DFT results

At the GGA-PBEsol level, the (201) facet of tetragonal Zr<sub>2</sub>ScSb (space group P4<sub>2</sub>/mmc) shows a workfunction of 3.74 eV.

According to r2SCAN meta-GGA, the (211) facet of orthorhombic GaNiNd (space group Pnma) (non-spin-polarized) has a workfunction of 3.35 eV.

At the GGA-PBEsol level, the (11-22) facet of hexagonal Ti<sub>2</sub>Hf<sub>3</sub>Ge<sub>3</sub> (space group P6<sub>3</sub>/mcm) shows a workfunction of 3.94 eV.

At the r2SCAN meta-GGA level, the (11-1) facet of monoclinic NiCoSi<sub>2</sub> (space group P2<sub>1</sub>/m) (non-spin-polarized) shows a workfunction of 4.72 eV.

At the r2SCAN meta-GGA level, the (331) facet of cubic CdAg<sub>2</sub>Sc (space group Fm-3m) shows a workfunction of 4.00 eV.

According to r2SCAN meta-GGA, the (001) facet of monoclinic GaZnMg (space group C2/m) has a workfunction of 4.13 eV.

According to r2SCAN meta-GGA, the (211) surface of Y2CdIn (space group Fm-3m) has a workfunction of 3.40 eV.

At the r2SCAN meta-GGA level, the (10-10) facet of trigonal CuTi<sub>4</sub>O<sub>2</sub> (space group P-3m1) shows a workfunction of 3.53 eV.